First-principles data

formula	case	functional	remark	distance between the attacked Na and the leaving O [Å]	Na–H distance (attacked atom to the molecule's attacking atom) [Å]	H–H separation between the attacking and transferring atoms of the molecule [Å]	distance of the transferred hydrogen atom from the leaving oxygen atom [Å]
Na2Si2O5 in non-crystalline form	reaction Na-O + H2 → Na-H + H-O of one molecule with one Na-O bond, at one 2.34 Å bond picked for a low transition state and for a low product, with the attacked Na bonded to 4 O, and the leaving O to 1 Si and 3 Na at angles of 101°, 104° and 135° to the bond, in the product	r2SCAN+rVV10	a learned potential made the glass; other bonds change too; the attacked bond doesn't fully break	2.70	2.26	4.14	1.00